DFT results

NH2/NH-terminated β-Si3N4(0001) (6.0 NH2 nm⁻², 6.0 NH nm⁻²), band of the scissor of NH2 bonded to two Si (one mode per cell) at the reacting site before the step N-MoF5* + NH3 → N-MoF4(NH2)* + HF (earlier: MoF6 binds at N-H and loses F as HF; one surface proton had also moved), 1.5 nm² per periodic cell; PBEsol (remark: not checked against measurements; rough, from few k-points); IR intensity per cell summed over both in-plane directions 98 km/mol
diffusive transport of magnesium along the Ir(111)/TiN(111) coincidence interface (TiN terminated by Ti), 16:13 coincidence cell, rotation angle 13.9°, TiN strained by 0.8% and 0.8%; r2SCAN (remark: this method missed its lab check; an idealized interface; metastable, as the host can rebuild around the defect); ΔE_seg (reference: most stable solute site in bulk Ir, negative = segregation favored) -0.14 eV
monoclinic Hf0.75Zr0.25O2, space group P21/c, with Ti substituted on 6.25% of the cation sublattice, 0 GPa, Hf23Zr7Ti2O64 quasirandom supercell, single configuration; HSE06 (remark: not checked against measurements); smallest pseudocubic lattice constant 5.114 Å; middle pseudocubic lattice parameter 5.160 Å; largest pseudocubic lattice parameter 5.298 Å
tetragonal ordered AlSb0.5As0.5 (No. 115), hafnium substitutional on aluminum, alloy with an ordered atomic arrangement; DD-RSH-CAM (remark: a further charge may be stable; this method missed its lab check); maximum stable charge state 1 e; lower limit of the stable charge states 0.00 e
ferroelectric orthorhombic HfO2, silicon substitutional on hafnium paired with a vacancy on the oxygen sublattice, charge +1, spin 1/2, on the O site with 4 Hf at a mean 2.18 Å, about C1 symmetry, nucleus: Hf with 6 O at 2.03 to 2.23 Å, 3.48 Å from the atom with the most spin; DD-PBE0 on HSE06 geometries (remark: hardly checked against measurements for such a metal; the electron may be partly the host's own; the orbital term is left out, and may be large; the isotropic part lacks core polarization); isotropic hyperfine coupling constant of ¹⁷⁷Hf 105 MHz; ¹⁷⁷Hf dipolar HFC A_dip (A∥ = A_iso + 2A_dip) 11.5 MHz
(01-12) surface of α-AlF3 at its hexacoordinate site, reaction AlCl2* + F* + HCl(g) → AlCl3* + HF(g) at a top Al atom (originally bonded to 6 F), 1.92 nm² slab cell; r²SCAN+rVV10 (remark: not checked against measurements; a state may be metastable); energy change on ligand uptake 1.34 eV
(10-10) slab in vacuum with 6 cation layers cleaved from bulk wurtzite AlN (space group P6_3mc), 3×2 cell, bare, 1 Y_Al per 92 Å² cell, dopants in the outermost cation layer; r²SCAN on r²SCAN+rVV10 geometries (remark: the same calculation in r2SCAN+rVV10 missed its lab check); Y segregation energy relative to the slab centre (negative if favourable) -2.362 eV per Y
amorphous mixed oxide of indium, gallium and zinc in the atomic proportions 1:4:1, Ga atom (bonded to 4 O; 2.44 Å from the defect) at interstitial H (charge -1; as a hydroxyl; nearest metals Ga at 2.4 Å, In at 2.7 Å, Ga at 3.0 Å, Ga at 3.3 Å and Ga at 3.4 Å); r2SCAN (remark: such values missed their lab check; a learned potential made the glass; metals trap two of the electrons, and in HSE06 such forms are almost never as stable as charge +1; includes a lasting rearrangement of the glass; the sign means little, as η is near 1); C_Q(⁷¹Ga) 13.6 MHz; asymmetry parameter η of the electric field gradient tensor 0.97